Calculations on zincblende Al0.67Sc0.33N doped with O on 6.25% of anion sites and compensated by vacancies on 2.08% of cation sites (stress-free, Al31Sc16N45O3 SQS supercell, one configuration) with r2SCAN+rVV10 yield an effective coordination number around O of 2.8 and a mean O bond length of 1.839 angstrom.

With HSE06 on r2SCAN+rVV10 geometries, we obtain for h-BN-like Al0.75Sc0.25N with 8.33% Ga substitution on the cation sublattice, layers constrained to be planar (in-plane cell vectors of the wurtzite phase's (0001) plane scaled by +3% biaxial strain, one special quasi-random Al32Sc12Ga4N48 cell) (remark: not checked against measurements) an E_VBM − E_VBM(wurtzite film), aligned at the anions of 0.92 eV and an E_CBM − E_CBM(wurtzite film), aligned at the anions of -0.27 eV.

With PBEsol + Kubo-Greenwood, we obtain for randomly distributed Al_Nb substitutional defects in tetragonal Al3 Nb1 (space group I4/mmm) (D0₂₂-type, defect concentration 25% on the niobium sublattice, 6.2 per 100 sites overall, no phonons, direction-averaged) (remark: not checked against measurements; may be somewhat high, as the method gives the perfect crystal a resistivity too; the host has few or slow carriers, so it may be off severalfold) a residual (zero-temperature) resistivity of 227 μΩ·cm and a specific residual resistivity of the defects ρ0/c of 36 μΩ cm per % of sites.

With ωB97M-V//PBE0-D3(BJ), we obtain for the gas-phase reaction Si(NMe2)4 → SiH(NMe2)3 + MeN=CH2 (remark: not checked against measurements) an enthalpy change of the reaction at 298 K of 167.6 kJ mol⁻¹, a reaction Gibbs free energy at 298 K and 1 bar of 110 kJ mol⁻¹, a reaction Gibbs free energy at 500 K and 1 bar of 71 kJ mol⁻¹ and a reaction Gibbs free energy at 700 K and 1 bar of 33 kJ mol⁻¹.

With DFT-r2SCAN, we obtain for the F(N)–V(Ga) complex in Ga1 N1 (net spin moment: 2 μB for charge +1, 1 μB for charge 0) (remark: the spin is unsure; from an extrapolated curve; such barriers missed their lab check, and real ones can be far lower) a classical activation energy for electron capture at charge +1, from the CC diagram of 1.52 eV.

Calculations on an O atom (bonded to 1 In, 1 Ga and 2 Zn; 3.89 Å from the defect) at interstitial H (charge +1; as a hydroxyl; nearest metals Zn at 2.3 Å, In at 2.5 Å, Zn at 2.8 Å, In at 2.9 Å and Zn at 3.1 Å) in InGaZnO4 (amorphous, quench rate = 270 K/ps) with LAK on r2SCAN geometries (remark: such values missed their lab check; a learned potential made the glass; the sign means little, as η is near 1) yield an oxygen-17 quadrupolar coupling C_Q of -2.07 MHz.

Calculations on a surface Si atom (bonded to 3 Co and Si, and to I of the adsorbate; level with the adsorbate-free surface's top heavy atom; one of 2 alike) beside reacted SiH2I2 (split into SiH2 (on Co and Si) and 2 × I (on Co and Si)) on adsorbate-free CoSi2(111) cut to expose an intact Si-Co-Si sandwich layer (0.91 nm⁻² coverage) with r2SCAN ΔSCF on r2SCAN+rVV10 geometries (remark: its lab check passed, but had no case like this; other products may be lower) yield a Si 2p3/2 BE (vs. EF, one-point calibration to experiment) of 99.06 eV, a Si 2p3/2 relative binding energy (substrate line set to zero) of -0.33 eV, an initial-state contribution to the substrate-referenced silicon 2p3/2 binding-energy shift of -0.07 eV and a final-state term of ΔEB(Si 2p3/2) relative to the substrate peak of -0.26 eV.

Calculations on the band of the Mo-N stretch of N bonded to Mo and Si (mixed with the twist of NH2 bonded to two Si; Si-N stretch of N bonded to Mo and Si; one mode per cell) at the reacting site before the step N-MoF5* + NH3 → N-MoF4(NH2)* + HF (earlier: MoF6 binds at N-H and loses F as HF; one surface proton had also moved) on (0001) face of beta-Si3N4 carrying 6.0 NH2 sites and 6.0 NH sites per nm² (cell area 1.5 nm²) with r2SCAN+rVV10 (remark: not checked against measurements) yield an infrared intensity per cell for polarization perpendicular to the surface of 200 km/mol.